DFT results

[r²SCAN] amorphous InGaZnO4 quenched at 270 K/ps, O atom (bonded to 3 In and 1 Ga; 2.86 Å from the defect) at an O vacancy (charge 0; the missing O was bonded to 1 In and 2 Zn; nearest metals Zn at 1.4 Å, In at 1.7 Å, Zn at 1.8 Å, In at 3.2 Å and Zn at 3.5 Å) (remark: such values missed their lab check; a learned potential made the glass; the structure isn't a minimum in HSE06): ¹⁷O C_Q = -1.33 MHz, asymmetry parameter η of the electric field gradient tensor = 0.27